Simulation summary

With r2SCAN+SOC, we obtain for the (010) surface of TiTaSi4 in Amm2 (5.3 Å film) (remark: doubtful: it includes the strain energy of another functional's geometry) an E_surf of 2.03 J/m2. Calculations on a (100) slab of tetragonal LuNi₂B₂C in I4/mmm (6.9 Å film) with SevenNet-l3i5 (machine-learned potential) yield an E_surf of 1.83 J/m2. With SevenNet-l3i5+D3(BJ) (machine-learned potential), we obtain for a (001) slab of monoclinic GeSnO₄ in P2₁/c (7.7 Å film) an E_surf of 1.58 J/m2. Calculations on a (11-20) slab of trigonal MgCd₂ZnS₄ in P3m1 (4.0 Å film) with PET-OMAD-S (machine-learned potential) yield an E_surf of 0.37 J/m2. With r2SCAN, we obtain for a (11-20) slab of rhombohedral Ti₂CN in R-3m (9.0 Å film) an E_surf of 3.44 J/m2. Calculations on a (11-20) slab of rhombohedral Sr₂N in R-3m (5.7 Å film) with r2SCAN (remark: doubtful: it includes the strain energy of another functional's geometry) yield an E_surf of 0.73 J/m2. With PBE, we obtain for the (100) surface of In2BP2As in I-4m2 (7.6 Å film) (remark: doubtful: it includes the strain energy of another functional's geometry) an E_surf of 0.29 J/m2. With r2SCAN, we obtain for a (0001) slab of ilmenite-type MgGeO₃ (9.3 Å film) an E_surf of 1.14 J/m2. Calculations on a (001) slab of orthorhombic W₂MoSi₆ in C222 (19.8 Å film) with PBEsol yield an E_surf of 2.25 J/m2. With PET-OMAD-S (machine-learned potential), we obtain for the (11-20) surface of PbSnS2 in R-3m (4.2 Å film) an E_surf of 0.22 J/m2. Calculations on the (11-20) surface of InGaAsSb in P3m1 (6.5 Å film) with PBE yield an E_surf of 0.30 J/m2. Calculations on a (10-10) slab of hexagonal BaTaS₃ in P6₃/mmc (5.9 Å film) with PBE (remark: doubtful: it includes the strain energy of another functional's geometry) yield an E_surf of 0.22 J/m2.